Simulation summary

Task: estimate the RPBE//PBE0-D3(BJ) result for the gas-phase reaction Al(acac)Cl2 → Al(acac)Cl + Cl (acac: acetylacetonate) (remark: not checked against measurements).
Answer: reaction enthalpy ΔrH at T = 298 K 486.5 kJ mol⁻¹

Task: estimate the RPBE//PBE0-D3(BJ) result for the gas-phase reaction Ta(CH3)3Cl2 → Ta(CH3)Cl2 + C2H6 (remark: not checked against measurements; a ground state's spin is unsure).
Answer: reaction enthalpy ΔrH at T = 298 K 138.2 kJ mol⁻¹

Task: estimate the ωB97M-V//PBE0-D3(BJ) result for the gas-phase reaction Ta(OEt)5 + SiH4 → TaH(OEt)4 + SiH3(OEt) (remark: not checked against measurements).
Answer: reaction enthalpy ΔHr at T = 298 K 47.8 kJ mol⁻¹, ΔGr at 298 K and 1 bar 36 kJ mol⁻¹, ΔGr at 500 K and 1 bar 27 kJ mol⁻¹ and ΔGr at 700 K and 1 bar 19 kJ mol⁻¹

Task: estimate the PBE0-D3(BJ) result for the gas-phase reaction TeH(tBu) → Te + isobutane (remark: not checked against measurements; spin-orbit coupling is treated only roughly).
Answer: reaction enthalpy ΔHr at T = 298 K 79.4 kJ mol⁻¹ and reaction entropy at 298 K and 1 bar 115 J/(mol K)

Task: estimate the ωB97M-V//PBE0-D3(BJ) result for the gas-phase reaction SiH3(NHEt) → SiH2 + EtNH2 (remark: not checked against measurements).
Answer: reaction enthalpy ΔHr at T = 298 K 270.2 kJ mol⁻¹, ΔGr at 298 K and 1 bar 227 kJ mol⁻¹, ΔGr at 500 K and 1 bar 196 kJ mol⁻¹ and ΔGr at 700 K and 1 bar 166 kJ mol⁻¹

Q: What does optB88-vdW//PBE0-D3(BJ) give for the gas-phase reaction Ti(CH3CH(CH3)O)4 → TiH(CH3CH(CH3)O)3 + CH3C(CH3)O (remark: not checked against measurements)?
A: The reaction enthalpy ΔrH at T = 298 K is 196.3 kJ mol⁻¹.

Task: estimate the ωB97M-V//ωB97X-D3(BJ) result for the exchange reaction GeCl4(g) + SiH(CH3)3(g) → GeHCl3(g) + SiCl(CH3)3(g) (remark: not checked against measurements).
Answer: enthalpy change of the reaction at 298 K -57.0 kJ mol⁻¹, ΔrG(100 °C, 1 bar) -61.7 kJ mol⁻¹, ΔrG(200 °C, 1 bar) -63.1 kJ mol⁻¹, ΔrG(300 °C, 1 bar) -64.5 kJ mol⁻¹ and ΔrG(400 °C, 1 bar) -65.9 kJ mol⁻¹

Task: estimate the r²SCAN-D4//PBE0-D3(BJ) result for the gas-phase reaction SbH2(NEtMe) → SbH3 + MeN=CHMe (remark: not checked against measurements).
Answer: reaction enthalpy ΔHr at T = 298 K 49.9 kJ mol⁻¹

Task: estimate the ωB97M(2)//PBE0-D3(BJ) result for the gas-phase reaction SiMe3(NEt2) → SiMe3(NHEt) + C2H4 (remark: not checked against measurements).
Answer: reaction enthalpy ΔHr at T = 298 K 74.8 kJ mol⁻¹

Q: What does CCSD(T)//PBE0-D3(BJ) give for the gas-phase reaction NiBr2 + NH3 → NiBr(NH2) + HBr (remark: not checked against measurements; the program warned about an electronic state)?
A: The reaction enthalpy ΔHr at T = 298 K is 74.8 kJ mol⁻¹.

Q: What does ωB97M-V//ωB97X-D3(BJ) give for the exchange reaction RuF5(g) + BH3(g) → RuHF4(g) + BH2F(g) (remark: not checked against measurements)?
A: The enthalpy change of the reaction at 298 K is -243.4 kJ mol⁻¹, the ΔrG(100 °C, 1 bar) is -249.5 kJ mol⁻¹, the ΔrG(200 °C, 1 bar) is -250.8 kJ mol⁻¹, the ΔrG(300 °C, 1 bar) is -252.1 kJ mol⁻¹ and the ΔrG(400 °C, 1 bar) is -253.2 kJ mol⁻¹.

Q: What does ωB97M-V//PBE0-D3(BJ) give for the gas-phase reaction MoI3 + SiH4 → MoHI2 + SiH3I (remark: not checked against measurements)?
A: The reaction enthalpy ΔHr at T = 298 K is 82.9 kJ mol⁻¹, the ΔGr at 298 K and 1 bar is 71 kJ mol⁻¹, the ΔGr at 500 K and 1 bar is 61 kJ mol⁻¹ and the ΔGr at 700 K and 1 bar is 50 kJ mol⁻¹.

Q: What does PW6B95-D3(BJ)//ωB97X-D3(BJ) give for the gas-phase oxidative addition CoCp(CO) + CH3CH2I → Co(C2H5)CpI(CO) (remark: the same calculation in ωB97M-V missed its lab check on transition metals' reaction enthalpies)?
A: The enthalpy change of the reaction at 298 K is -68.2 kJ mol⁻¹.

Q: What does CCSD(T)//ωB97X-D3(BJ) give for the gas-phase reaction IrF6 + CH3OH → Ir(CH3O)F5 + HF (remark: the same calculation in ωB97M-V missed its lab check on transition metals' reaction enthalpies; a large T1 diagnostic; strong spin-orbit coupling is left out)?
A: The enthalpy change of the reaction at 298 K is -68.5 kJ mol⁻¹.

Q: What does PBE0-D3(BJ)//ωB97X-D3(BJ) give for the exchange reaction PtF6(g) + AlH(CH3)2(g) → PtHF5(g) + Al(CH3)2F(g) (remark: not checked against measurements; a species has a lower, rearranged form; strong spin-orbit coupling is left out)?
A: The enthalpy change of the reaction at 298 K is -290.4 kJ mol⁻¹.

Q: What does r²SCAN-D4//PBE0-D3(BJ) give for the gas-phase reaction CH3CH(CH3)NCCHNC(CH3)CH3 → CH3C(CH3)NCHCN + CH3CHCH3 (remark: not checked against measurements)?
A: The reaction enthalpy ΔrH at T = 298 K is 160.8 kJ mol⁻¹.

Q: What does optB88-vdW//PBE0-D3(BJ) give for the gas-phase reaction MoCl5 → MoCl4 + Cl?
A: The reaction enthalpy ΔrH at T = 298 K is 227.7 kJ mol⁻¹.

Task: estimate the ωB97M-V//ωB97X-D3(BJ) (ωB97X-V for some structures) result for the gas-phase oxidative addition Ru(chd)(CO)2 + H2O → RuH(chd)(OH)(CO)2 (chd: 1,3-cyclohexadiene) (remark: this method missed its lab check on transition metals' reaction enthalpies; a species has a lower, rearranged form).
Answer: enthalpy change of the reaction at 298 K 1.2 kJ mol⁻¹, ΔrG(100 °C, 1 bar) 53.9 kJ mol⁻¹, ΔrG(200 °C, 1 bar) 68.1 kJ mol⁻¹, ΔrG(300 °C, 1 bar) 82.0 kJ mol⁻¹ and ΔrG(400 °C, 1 bar) 95.7 kJ mol⁻¹

Q: What does ωB97M(2)//PBE0-D3(BJ) give for the gas-phase reaction Zr(iBu)(NMe2)3 → ZrH(NMe2)3 + Me2C=CH2 (remark: not checked against measurements)?
A: The reaction enthalpy ΔHr at T = 298 K is 100.2 kJ mol⁻¹.

Task: estimate the rev-vdW-DF2//PBE0-D3(BJ) result for the gas-phase reaction Ru(Me-amd)2(CO)2 → Ru(Me-amd)(CO)2 + Me-amd (Me-amd: N,N'-dimethylacetamidinate) (remark: not checked against measurements).
Answer: reaction enthalpy ΔrH at T = 298 K 313.2 kJ mol⁻¹

Q: What does CCSD(T)//PBE0-D3(BJ) give for the gas-phase reaction ZnEt2 → ZnHEt + C2H4 (remark: not checked against measurements)?
A: The reaction enthalpy ΔHr at T = 298 K is 105.9 kJ mol⁻¹.

Task: estimate the ωB97M-V//ωB97X-D3(BJ) result for the oxidative addition reaction RhCl(PF3)2 + HCl → RhHCl2(PF3)2 in the gas phase (remark: this method missed its lab check on transition metals' reaction enthalpies).
Answer: enthalpy change of the reaction at 298 K -55.8 kJ mol⁻¹, ΔrG(100 °C, 1 bar) 0.8 kJ mol⁻¹, ΔrG(200 °C, 1 bar) 16.0 kJ mol⁻¹, ΔrG(300 °C, 1 bar) 31.2 kJ mol⁻¹ and ΔrG(400 °C, 1 bar) 46.1 kJ mol⁻¹

Task: estimate the r²SCAN+rVV10//PBE0-D3(BJ) result for the gas-phase reaction SiCl3N(CH3)2 → SiCl3NCH3 + CH3.
Answer: reaction enthalpy ΔrH at T = 298 K 328.1 kJ mol⁻¹

Task: estimate the CCSD(T)//PBE0-D3(BJ) result for the gas-phase reaction Sn(tBu)(NMe2)3 + HF → Sn(tBu)F(NMe2)2 + HNMe2 (remark: not checked against measurements).
Answer: reaction enthalpy ΔHr at T = 298 K -65.7 kJ mol⁻¹

Task: estimate the CCSD(T)//ωB97X-D3(BJ) result for the gas-phase reaction SiCl(CH3)3 + N2H4 → Si(CH3)3(NHNH2) + HCl.
Answer: enthalpy change of the reaction at 298 K 50.6 kJ mol⁻¹

Task: estimate the PW6B95-D3(BJ)//ωB97X-D3(BJ) result for the gas-phase reaction H2O + cyclo[NHSiH2NHSiH2] → NH2SiH2NHSiH2OH (second reactant: a molecular model of a silazane ring of two Si; surface modeled: silicon nitride) (remark: not checked against measurements; a structure keeps a stray imaginary mode).
Answer: enthalpy change of the reaction at 298 K -125.3 kJ mol⁻¹

Task: estimate the PW6B95-D3(BJ)//ωB97X-D3(BJ) result for the exchange reaction BCl3(g) + Zn(C2H5)2(g) → BCl2CH2CH3(g) + Zn(C2H5)Cl(g) (remark: not checked against measurements).
Answer: enthalpy change of the reaction at 298 K -113.3 kJ mol⁻¹

Task: estimate the PW6B95-D3(BJ)//ωB97X-D3(BJ) result for the gas-phase reaction SiCl3(CH2CH2CH3) + Si(OH)(NH2)3 → Si(NH2)3(OSiCl2(CH2CH2CH3)) + HCl (second reactant: a molecular model of a silanol on nitride; surface modeled: silicon nitride) (remark: not checked against measurements).
Answer: enthalpy change of the reaction at 298 K -42.4 kJ mol⁻¹

Q: What does ωB97M(2)//PBE0-D3(BJ) give for the gas-phase reaction SeH(NMe2) → Se + HNMe2 (remark: not checked against measurements)?
A: The reaction enthalpy ΔHr at T = 298 K is 131.8 kJ mol⁻¹.

Q: What does CCSD(T)//PBE0-D3(BJ) give for the gas-phase reaction InMe2(NHEt) → InHMe2 + HN=CHMe (remark: not checked against measurements)?
A: The reaction enthalpy ΔHr at T = 298 K is 109.2 kJ mol⁻¹.

Task: estimate the r²SCAN-D4//PBE0-D3(BJ) result for the gas-phase reaction Al(acac)(CH3)2 → Al(CH3C(O)CHC(CH2)O)(CH3) + CH4 (acac: acetylacetonate) (remark: the same calculation in ωB97M-V missed its lab check).
Answer: reaction enthalpy ΔrH at T = 298 K 104.7 kJ mol⁻¹

Q: What does r²SCAN-D4//PBE0-D3(BJ) give for the gas-phase reaction SnCl3(OiPr) → SnCl3(OH) + propene (remark: not checked against measurements)?
A: The reaction enthalpy ΔHr at T = 298 K is 69.8 kJ mol⁻¹.